DFT results

formula & system & method & remark & result \\
\hline
clean (0001) facet of Ru & reaction Hf(NMe2)4 → Hf(NMe2)3* + NMe2* (Hf(NMe2)4 = tetrakis(dimethylamido)hafnium) at a full inhibitor layer of 1,2,4-triazole (bound by triazole → C2H3N3*; 3.8 per nm²), less one molecule per cell,, surface cell area 1.57 nm², p = 10 Pa & transition-state theory on optB88-vdW//r2SCAN+rVV10 & not checked against measurements; from a constrained structure, not a true saddle; the inhibitors move aside, over an unknown barrier; the rate leaves out the wait in a deeper state, so may be far too fast; the top may be a constrained point on the way into the layer; with estimated vibrations & Arrhenius activation energy of the reaction from the adsorbed state at 250 °C 0.37 eV; lg(k/s⁻¹) for the reaction starting from the adsorbed state, 250 °C 8.5; decadic logarithm of the reverse reaction rate constant, k in s⁻¹, at 250 °C 7.0; log10(forward TOF / s⁻¹) at 250 °C, without the back reaction 3.4 \\
methylated amorphous SiO2 (a model of SiOCH), with 2.8 Si-CH3 and 1.4 OH per nm² & reaction O-H* + Ru(tmm)(CO)3 → O-Ru(CO)3(tmm·H)* (Ru(tmm)(CO)3 = tricarbonyl(trimethylenemethane)ruthenium) at a full inhibitor layer of 1,3-dimethylimidazol-2-ylidene (bound by IMe + H* → C5H9N2*; 0.7 per nm²), 1.45 nm² cell, gas at 10 Pa & transition-state theory on ωB97M-V//r2SCAN+rVV10 & not checked against measurements; from a constrained structure, not a true saddle; one patch of a glass that a learned potential made; the slab may have a lower form; the true top may be higher; with estimated vibrations & Arrhenius activation energy of the reaction from the adsorbed state at 250 °C 1.18 eV; lg(k/s⁻¹) for the reaction starting from the adsorbed state, 250 °C 1.7; decadic logarithm of the reverse reaction rate constant, k in s⁻¹, at 250 °C 2.1; log10(forward TOF / s⁻¹) at 250 °C, without the back reaction -7.1 \\
amorphous Al$_2$O$_3$ with 7.2×10¹⁴ OH/cm² & reaction O-H* + WCl5 → O-WCl4* + HCl at a full inhibitor layer of (dimethylamino)trimethylsilane (bound by SiMe3(NMe2) + H* → SiC3H9* + C2H7N; 2.7 per nm²), less one molecule per cell,, surface cell area 1.11 nm², p = 10 Pa & transition-state theory on rev-vdW-DF2//r2SCAN+rVV10 & not checked against measurements; an unconfirmed saddle; one patch of a glass that a learned potential made; the slab has a lower form; with estimated vibrations & Arrhenius activation energy of the reaction from the adsorbed state at 400 °C 0.14 eV; lg(k/s⁻¹) for the reaction starting from the adsorbed state, 400 °C 12.8; decadic logarithm of the reverse reaction rate constant, k in s⁻¹, at 400 °C 9.4; log10 of the reactive sticking coefficient at 400 °C 0.0 \\
amorphous HfO2 with 6.7 OH per nm² & reaction O-H* + Hf(MeCp)2Me(OMe) → O-Hf(MeCp)2Me* + MeOH (Hf(MeCp)2Me(OMe) = methoxo(methyl)bis(methylcyclopentadienyl)hafnium) at a full inhibitor layer of acetic acid (bound by AcOH + OH* → C2H3O2* + H2O; 6.7 per nm²), less one molecule per cell,, 1.19 nm² cell, gas at 10 Pa & transition-state theory on rev-vdW-DF2//r2SCAN+rVV10 & not checked against measurements; a surface atom is drawn up, over an unknown barrier; an unconfirmed saddle; one patch of a glass that a learned potential made; with estimated vibrations & Arrhenius activation energy of the reaction from the adsorbed state at 250 °C 1.52 eV; lg(k/s⁻¹) for the reaction starting from the adsorbed state, 250 °C -3.9; decadic logarithm of the reverse reaction rate constant, k in s⁻¹, at 250 °C 7.7; log10 of the reactive sticking coefficient at 250 °C -17.0 \\
amorphous WO3 with 4.1 OH per nm² (a model of tungsten's native oxide) & reaction O-H* + HfCp2Me2 → O-Hf(C5H5)2Me* + CH4 (HfCp2Me2 = bis(cyclopentadienyl)dimethylhafnium), 1.46 nm² cell, gas at 10 Pa & transition-state theory on r2SCAN+rVV10 & this method missed its lab check on sticking probabilities; a lower path may exist; one patch of a glass that a learned potential made & Arrhenius activation energy of the reaction from the adsorbed state at 250 °C 0.06 eV; log₁₀ of the Arrhenius prefactor for the surface reaction starting from the adsorbed state, in s⁻¹, at 250 °C 11.9; lg(k/s⁻¹) for the reaction starting from the adsorbed state, 250 °C 11.3; decadic logarithm of the reverse reaction rate constant, k in s⁻¹, at 250 °C -10.9; log10 of the reactive sticking coefficient at 250 °C 0.0 \\
bare W(110) & reaction Mo(PhEt)2 → C16H19Mo* + H* (by C-H scission; Mo(PhEt)2 = bis(ethylbenzene)molybdenum) at a full inhibitor layer of butanal (bound by butanal → C4H7O* + ½ H2; 4.0 per nm²), 1.48 nm² cell, gas at 10 Pa & transition-state theory on optB88-vdW//r2SCAN+rVV10 & not checked against measurements; with estimated vibrations & Arrhenius activation energy of the reaction from the adsorbed state at 250 °C 1.96 eV; lg(k/s⁻¹) for the reaction starting from the adsorbed state, 250 °C -7.2; decadic logarithm of the reverse reaction rate constant, k in s⁻¹, at 250 °C 5.0; log10 of the reactive sticking coefficient at 250 °C -16.9 \\
a-Si$_3$N$_4$ with 4.3 NH$_2$/nm² and 4.3 NH/nm² & reaction N-H* + Ta(NtBu)(NMe2)3 → N-Ta(NtBu)(NMe2)2* + HNMe2 (Ta(NtBu)(NMe2)3 = (tert-butylimido)tris(dimethylamido)tantalum), surface cell area 1.16 nm², p = 10 Pa & transition-state theory on ωB97M-V//r2SCAN+rVV10 & r2SCAN+rVV10 missed its lab check on sticking probabilities; crowded by its periodic images; its edge-sharing tetrahedra may be unusually reactive; one patch of a glass that a learned potential made; the slab has a lower form & Arrhenius activation energy of the reaction from the adsorbed state at 250 °C 0.52 eV; lg(k/s⁻¹) for the reaction starting from the adsorbed state, 250 °C 6.1; decadic logarithm of the reverse reaction rate constant, k in s⁻¹, at 250 °C 5.2; log10 of the reactive sticking coefficient at 250 °C -2.0 \\
clean (111) facet of Cu & reaction HfCl4 → HfCl3* + Cl* at a full inhibitor layer of pyridine (bound by pyridine → C5H4N* + ½ H2; 4.7 per nm²), less one molecule per cell,, surface cell area 1.48 nm², p = 10 Pa & transition-state theory on rev-vdW-DF2//r2SCAN+rVV10 & not checked against measurements; from a constrained structure, not a true saddle; the inhibitors move aside, over an unknown barrier; the top may be a constrained point on the way into the layer; with estimated vibrations & Arrhenius activation energy of the reaction from the adsorbed state at 250 °C 0.21 eV; lg(k/s⁻¹) for the reaction starting from the adsorbed state, 250 °C 11.5; log10(forward TOF / s⁻¹) at 250 °C, without the back reaction 2.5 \\
clean (100) surface of TiN & reaction Ru(tmm)(CO)3 → Ru(tmm)(CO)2* + CO* (Ru(tmm)(CO)3 = tricarbonyl(trimethylenemethane)ruthenium) at a full inhibitor layer of trichloro(propyl)silane (bound by Si(nPr)Cl3 → SiC3H7Cl2* + Cl*; 1.7 per nm²), less one molecule per cell,, surface cell area 1.78 nm², p = 10 Pa & transition-state theory on r2SCAN+rVV10 & not checked against measurements; from a constrained structure, not a true saddle; its electronic state is in doubt; with estimated vibrations & Arrhenius activation energy of the reaction from the adsorbed state at 250 °C 1.01 eV; log₁₀ of the Arrhenius prefactor for the surface reaction starting from the adsorbed state, in s⁻¹, at 250 °C 13.1; lg(k/s⁻¹) for the reaction starting from the adsorbed state, 250 °C 3.4; decadic logarithm of the reverse reaction rate constant, k in s⁻¹, at 250 °C 6.1; log10(forward TOF / s⁻¹) at 250 °C, without the back reaction 0.6 \\
amorphous TiO2 with 4.1 OH per nm² & reaction O-H* + HfCl4 → O-HfCl3* + HCl at a full inhibitor layer of trimethoxy(propyl)silane (bound by Si(nPr)(OMe)3 + H* → SiC5H13O2* + CH4O; 2.0 per nm²), less one molecule per cell,, 1.46 nm² cell, gas at 10 Pa & transition-state theory on ωB97M-V//r2SCAN+rVV10 & not checked against measurements; an unconfirmed saddle; one patch of a glass that a learned potential made; with estimated vibrations & Arrhenius activation energy of the reaction from the adsorbed state at 250 °C 0.76 eV; lg(k/s⁻¹) for the reaction starting from the adsorbed state, 250 °C 5.8; decadic logarithm of the reverse reaction rate constant, k in s⁻¹, at 250 °C 11.4; log10 of the reactive sticking coefficient at 250 °C 0.0 \\